First-principles data

* tetragonal (P42/nmc) Hf0.5Zr0.5O2 co-doped with 3.12 at.% Ga and 3.12 at.% P (cation basis), stress-free, one quasi-random Hf15Zr15GaPO64 cell: DFT (LDA) (remark: the same calculation in r2SCAN+rVV10 missed its lab check) energy difference from the polar Pca2_1 phase, E − E(Pca2_1) -39.3 meV per formula unit
* dual cation-doped m-Hf0.5Zr0.5O2 (P21/c) with La on 6.25% and Ce on 3.12% of cation sites and charge-compensating vacancies on 1.56% of O sites, stress-free, one quasi-random Zr15Hf14La2CeO63 cell: r2SCAN+rVV10 (remark: not checked against measurements) energy difference from the polar Pca2_1 phase, E − E(Pca2_1) -8.3 meV per formula unit
* tetragonal (P42/nmc) HfO2 with Sc on 6.25% of the cation sites and H on 3.12% of the anion sites, stress-free, one quasi-random Hf30Sc2O62H2 cell: r2SCAN+rVV10 (remark: this method missed its lab check) energy difference from the polar Pca2_1 phase, E − E(Pca2_1) 70.0 meV per formula unit
* antipolar orthorhombic (Pbca) Hf0.5Zr0.5O2 with S on 1.56% of the anion sites, stress-free, one quasi-random Hf16Zr16O63S cell: DFT (r2SCAN) (remark: not checked against measurements) energy difference from the polar Pca2_1 phase, E − E(Pca2_1) -15.1 meV per formula unit
* Ca/Nb-codoped HfO2 in the antipolar Pbca phase, 3.12 cation% Ca and 6.25 cation% Nb, stress-free, one quasi-random Hf29Nb2CaO64 cell: DFT (LDA) (remark: not checked against measurements) energy difference from the polar Pca2_1 phase, E − E(Pca2_1) -18.7 meV per formula unit
* tetragonal (P42/nmc) ZrO2 with N on 1.56% of the anion sites and Cl on 1.56% of the anion sites, stress-free, Zr32O62NCl cell: DFT (PBEsol) (remark: the same calculation in r2SCAN+rVV10 missed its lab check; the tetragonal cell has distorted in this method) energy difference from the polar Pca2_1 phase, E − E(Pca2_1) 35.6 meV per formula unit
* antipolar Pbca-Hf0.75Zr0.25O2 with 6.25% of the host cations replaced by strontium and 3.12% of the oxygen sites left vacant to compensate, stress-free, one quasi-random Hf23Zr7Sr2O62 cell: DFT (r2SCAN) (remark: not checked against measurements) energy difference from the polar Pca2_1 phase, E − E(Pca2_1) -24.5 meV per formula unit
* Sr-substituted m-phase Hf0.25Zr0.75O2 (P21/c) with a Sr cation fraction of 3.12% and a compensating O-vacancy fraction of 1.56%, stress-free, one quasi-random Zr24Hf7SrO63 cell: HSE06 on r2SCAN+rVV10 geometries (remark: not checked against measurements) energy difference from the polar Pca2_1 phase, E − E(Pca2_1) -51.5 meV per formula unit
* Sr-Ta co-doped Pbcn HfO2 (3.12 cat.% Sr, 6.25 cat.% Ta), stress-free, one quasi-random Hf29Ta2SrO64 cell: HSE06 on r2SCAN+rVV10 geometries (remark: not checked against measurements) energy difference from the polar Pca2_1 phase, E − E(Pca2_1) -9.1 meV per formula unit
* antipolar orthorhombic (Pbca) ZrO2 with C on 1.56% of the anion sites and compensating vacancies on 1.56% of the O sites, stress-free, Zr32CO62 cell: r2SCAN+rVV10 (remark: not checked against measurements) energy difference from the polar Pca2_1 phase, E − E(Pca2_1) -9.2 meV per formula unit
* antipolar orthorhombic (Pbca) ZrO2 with Sc on 3.12% of the cation sites and V on 3.12% of the cation sites, stress-free, one quasi-random Zr30ScVO64 cell: HSE06 on r2SCAN+rVV10 geometries (remark: not checked against measurements) energy difference from the polar Pca2_1 phase, E − E(Pca2_1) 8.0 meV per formula unit
* dual cation-doped m-Hf0.5Zr0.5O2 (P21/c) with Al on 6.25% and Gd on 6.25% of cation sites and charge-compensating vacancies on 3.12% of O sites, stress-free, one quasi-random Hf14Zr14Al2Gd2O62 cell: r2SCAN+rVV10 (remark: not checked against measurements; a more distorted form of the stress-free monoclinic phase is lower) energy difference from the polar Pca2_1 phase, E − E(Pca2_1) -19.2 meV per formula unit
* P21/c monoclinic phase of Hf0.5Zr0.5O2 with Ca dopants on 3.12% of cation sites and W co-dopants on 3.12%, stress-free, one quasi-random Hf15Zr15CaWO64 cell: DFT (r2SCAN) (remark: not checked against measurements) energy difference from the polar Pca2_1 phase, E − E(Pca2_1) -48.4 meV per formula unit
* Sc-substituted m-phase Hf0.25Zr0.75O2 (P21/c) with a Sc cation fraction of 6.25% and a compensating O-vacancy fraction of 1.56%, stress-free, one quasi-random Zr23Hf7Sc2O63 cell: DFT (r2SCAN) (remark: not checked against measurements) energy difference from the polar Pca2_1 phase, E − E(Pca2_1) -53.6 meV per formula unit
* non-polar orthorhombic (Pbcn) HfO2 with Y on 3.12% of the cation sites and P on 3.12% of the cation sites, stress-free, one quasi-random Hf30YPO64 cell: DFT (PBEsol) (remark: not checked against measurements) energy difference from the polar Pca2_1 phase, E − E(Pca2_1) 62.4 meV per formula unit
* nonpolar orthorhombic Pbcn HfO2 co-doped with 3.12% Al on the cation sublattice and 1.56% H on the anion sublattice, stress-free, one quasi-random Hf31AlO63H cell: HSE06 on r2SCAN+rVV10 geometries (remark: not checked against measurements) energy difference from the polar Pca2_1 phase, E − E(Pca2_1) -6.8 meV per formula unit